First-principles data

| compound | space group | case | functional | remark | conduction-band effective mass [m0] |
|---|---|---|---|---|---|
| LiO6Rb5 | #44 | - | DFT-r2SCAN | - | 0.72 |
| ordered Mg0.75Zn0.25Se | #215 | - | PBEsol+D3(BJ) | - | 0.16 |
| F6LaSc | #225 | - | DFT-PBEsol | doubtful | 4.89 |
| LuNbO8Si2 | #119 | - | TM | doubtful | 2.18 |
| Ge3SSnTe3 | #6 | - | DFT-r2SCAN | doubtful: the gap is so narrow that the bands may be inverted | 0.16 |
| BiCo2SbZr2 | #115 | periodic 1/1 multilayer | DFT-PBEsol | doubtful | 1.61 |
| Br5Fr2MoO | #107 | - | HLE17 | doubtful | 3.08 |
| half-Heusler AsCoTi | - | - | DFT-r2SCAN | - | 2.61 |
| F6MnPb | #166 | - | DFT-PBEsol | - | 0.81 |
| KInSe2 | I-4m2 | - | DFT-r2SCAN | - | 0.20 |
| BeHgTe4Zn2 | #111 | - | DFT-r2SCAN | doubtful | 0.15 |
| MgSrTe2 | #166 | - | GLLB-SC | - | 0.39 |